Simulation summary

According to r2SCAN+rVV10, the reaction MoCp2H2 → MoH(C5H5)2* + H* (MoCp2H2 = bis(cyclopentadienyl)dihydridomolybdenum) on amorphous WO3 surface bearing 4.1 OH groups per square nanometer, a model of the native oxide on W metal (1.46 nm² supercell) (remark: not checked against measurements; one patch of a glass that a learned potential made) has a reaction energy (from the separated reactants to the adsorbed products) of -0.60 eV. According to r2SCAN+rVV10//rev-vdW-DF2, SiF2* → SiF* + F* on Mo(111) (remark: not checked against measurements) has a reaction energy (each species adsorbed separately) of -0.16 eV. According to r2SCAN+rVV10//rev-vdW-DF2, adsorbed MoOCl4 + adsorbed Si → adsorbed MoOCl3 + adsorbed SiCl on Si-terminated tetragonal MoSi2(112) (remark: this method puts whole depositions too far uphill; the surface itself rearranges) has a reaction energy (each species adsorbed separately) of -0.94 eV. At the rev-vdW-DF2 level, BNB* → BN* + B* on Ru(0001) (remark: not checked against measurements) shows a reaction energy (each species adsorbed separately) of 0.62 eV. According to rev-vdW-DF2, C2H2* → CHC* + H* on W(110) (remark: not checked against measurements) has a reaction energy (each species adsorbed separately) of -0.01 eV. At the rev-vdW-DF2 level, the reaction Ir(MeCp)(cod)* + O* → Ir(MeCp)* + cyclo[CH(O)CH2CH2CHCHCH2CH2CH]* on Ir(211) (cod: 1,5-cyclooctadiene) (remark: this method puts whole depositions too far uphill) shows a reaction energy (each species adsorbed separately) of -0.50 eV. At the rev-vdW-DF2 level, Hf(NH2)* → Hf(NH)* + H* on Hf/N-terminated HfN(100) (remark: this method puts whole depositions too far uphill; the program warned about an electronic state) shows a reaction energy (each species adsorbed separately) of -0.49 eV. According to r2SCAN+rVV10, the reaction O-H* + (O)2GaEt* → (O)3Ga* + C2H6 (later ligand exchange; following O-H* + GaEt3 → O-GaEt2* + C2H6 and then O-H* + O-GaEt2* → (O)2GaEt* + C2H6; the grafted Ga is bonded to two O of the surface) on amorphous SiO2 with 4.1 OH/nm² (1.45 nm² surface cell) (remark: not checked against measurements; may be largely strain; one patch of a glass that a learned potential made) has a reaction energy (to the separated products) of 1.02 eV, a reaction energy (to the adsorbed products, before desorption) of 0.62 eV and a desorption energy of the gaseous product of 0.40 eV. At the RPBE//r2SCAN+rVV10 level, the reaction SiCl2(g) → SiCl2* (addition to dangling bonds; the Si atom bridges the two sites) at the two atoms of one dimer (bare Ge and bare Ge) on 2×1-reconstructed Ge(001), otherwise Cl-terminated (2.56 nm² surface cell) (remark: not checked against measurements) shows a reaction energy (from the separated reactants to the product) of -0.82 eV. At the HSE06-D3(BJ)//r2SCAN+rVV10 level, the reaction O-H* + MoCl5 → O-MoCl4* + HCl at a full inhibitor layer of aniline (bound by aniline + OH* → C6H6N* + H2O; 4.2 per nm²), less one molecule per cell, on amorphous HfO2 with 6.7 OH/nm² (1.19 nm² supercell) (remark: not checked against measurements; one patch of a glass that a learned potential made; other bonds change too) shows a reaction energy (from the separated reactants to the adsorbed products) of -1.52 eV and a reaction energy (from the separated reactants to the separated products) of -1.87 eV. According to rev-vdW-DF2, cyclo[CH2CH2CH2CH2CH2CH](ads) → cyclo[CH2CH2CH2CH2CHCH](ads) + H(ads) on the Si-terminated (111) surface of C54-TiSi2 (remark: not checked against measurements) has a reaction energy (each species adsorbed separately) of 0.40 eV. According to rev-vdW-DF2, dissociation of adsorbed TiH(CH3)Cl2 into Ti(CH3)Cl2* and H* on Al-terminated Al3Ti(110) (remark: this method puts whole depositions too far uphill) has a reaction energy (each species adsorbed separately) of 0.41 eV. At the rev-vdW-DF2//r2SCAN+rVV10 level, the reaction [C6H6N]* + MoO2Cl2 → Cl* + [C6H6N]MoO2Cl at a full inhibitor layer of aniline (bound by aniline + OH* → C6H6N* + H2O; 4.5 per nm²) on amorphous Al2O3 with 7.2 OH per nm² (1.11 nm² cell) (remark: not checked against measurements; one patch of a glass that a learned potential made; the slab has a lower form) shows a reaction energy (from the separated reactants to the separated products) of 0.17 eV. According to r2SCAN+rVV10, the etch step (*Si)(*SiF)2SiF + F(g) → (*SiF)2SiF2 + *Si• (F• breaking the Si-Si back bond) on Si(110) capped by a monolayer of F, one on each topmost Si (1.25 nm² surface cell) (remark: not checked against measurements) has a reaction energy (from the separated reactants to the product) of -3.58 eV. At the r2SCAN+rVV10//rev-vdW-DF2 level, the surface reaction Ru(CH₃)F₄* + H* → RuF₄* + CH₄* on the Al-terminated RuAl(100) surface (remark: this method puts whole depositions too far uphill) shows a reaction energy (each species adsorbed separately) of -0.47 eV. According to HSE06-D3(BJ)//r2SCAN+rVV10, the reaction Ge2H6 → GeH2(GeH3)* + H* (opening one of the surface's Si-Ge bonds) on Si0.5Ge0.5(100)-(2×1) slab with one H adsorbed on each atom of the surface dimers (1.22 nm² supercell) (remark: not checked against measurements; one random arrangement of the alloy) has a reaction energy (from the separated reactants to the adsorbed products) of -0.70 eV.